First-principles data

| formula | space group | functional | computed direct gap E$_g$^dir [eV] | computed E$_{gap}$ with SO coupling [eV] |
|---|---|---|---|---|
| monoclinic C$_{14}$H$_{15}$ClO$_2$ | P2$_1$ | hybrid DFT (HSE06) | 4.91 | 4.91 |